DFT results

With DFT-HSE06, we obtain for Mo_Al near the a-Al₂O₃/a-InGa₃Zn₂O₈ interface (0.0 Å into the amorphous InGa3Zn2O8 from interface 1, at a site bonded to 5 O) (remark: one site in one model; this method missed its lab check) an isotropic Mo-95 hyperfine coupling constant of the atom with the largest spin density, charge state +1 of 71.0 MHz.